{"compound": "(H3O)FeMo2O8·2H2O", "space_group": "P1", "method": "HSE06", "theoretical least direct gap [eV]": 3.94}